We ran harmonic transition-state theory on rev-vdW-DF2 on the reaction Cu(dmap)* → Cu* + dmap* on Al-terminated θ-CuAl2(001) (dmap: 1-dimethylamino-2-propoxide) (remark: this method missed its lab check on barriers; the saddle has no imaginary mode on a rigid slab; the surface itself rearranges) and found that its log10 of the forward rate constant in s⁻¹ at 200 °C is 8.3, its log10 of the forward rate constant in s⁻¹ at 300 °C is 9.0 and its log10 of the forward rate constant in s⁻¹ at 400 °C is 9.6.
We ran r2SCAN+rVV10 on the 180° domain wall on (10-10) in wurtzite BN (the zigzag inversion boundary IDB*, at +4% biaxial strain across the polar axis) (remark: not checked against measurements) and found that its γ_DW is 697.3 mJ/m², its E_a for one-step motion of the whole domain wall, per unit area is 1561.4 mJ/m², its field needed to eliminate the energy barrier to moving the whole wall at 0 K is 66 MV/cm and its polarisation change across the domain wall is 403.4 μC/cm².
When AlF3 on the (111) surface of molybdenum is calculated with rev-vdW-DF2 (remark: this method missed its lab check), the surface binding energy of the adsorbate, E_b (negative if bound) is -3.24 eV and the formation energy relative to Al(s), HF(g) and H2(g) is -6.96 eV.
We ran transition-state theory on HSE06-D3(BJ)//r2SCAN+rVV10 on the reaction SiCl2(g) + H* → SiHCl2* (insertion in a surface bond) at a surface C atom at a step's edge on H-covered 4H-SiC(0001) surface with steps one bilayer high (2.62 nm² supercell) (remark: not checked against measurements) and found that its log10(rate/s⁻¹) per free site from the gas at 1 Torr, 1100 °C is -3.7, its log10(rate/s⁻¹) per free site from the gas at 1 Torr, 1350 °C is -2.7, its log10(rate/s⁻¹) per free site from the gas at 1 Torr, 1600 °C is -1.9, its log10 k_ads→TS (k in s⁻¹) at 1100 °C is 4.5, its log10 k_ads→TS (k in s⁻¹) at 1350 °C is 5.7 and its log10 k_ads→TS (k in s⁻¹) at 1600 °C is 6.6.